Task: estimate the DD-PBE0 on HSE06 geometries result for an oxygen divacancy (V_O–V_O) in m-hafnium oxide (charge -1, spin 1/2, on the O site with 4 Hf at a mean 2.20 Å and the O site with 4 Hf at a mean 2.20 Å, about Ci symmetry, nucleus: Hf with 6 O at 2.05 to 2.26 Å, 3.42 Å from the atom with the most spin, mean of 2 alike) (remark: hardly checked against measurements for such a metal; the orbital term is left out, and may be large; the isotropic part lacks core polarization).
Answer: ¹⁷⁷Hf Fermi contact hyperfine interaction 4.43 MHz and ¹⁷⁷Hf anisotropic hyperfine parameter b (A∥ = a + 2b) 1.31 MHz